Fe2AlB2 MAB phase, B vacancy (V_B) diffusion, path: the easiest by r2SCAN on a learned potential's paths → migration barrier 0.44 eV
LuMn4P2 (P42/mnm), Mn migration by the vacancy mechanism, path: the easiest by r2SCAN on a learned potential's paths → migration barrier 1.30 eV
CdZn4Se5 (R3m), Se migration by the interstitial mechanism, path: the easiest by r2SCAN on a learned potential's paths → migration barrier 0.23 eV
Al2O3, N migration by the vacancy mechanism, θ-phase, on O's site, paired with a vacancy of O, charge -1 by CCSD(T) embedded in RPA+ (remark: At the highest saddle the closed shell isn't the lowest electronic state; The program warned of gap_may_close; A doubles amplitude reaches 0.19, so one determinant may be a poor start; this method missed its lab check) → migration barrier (along [0 1 0]) 4.86 eV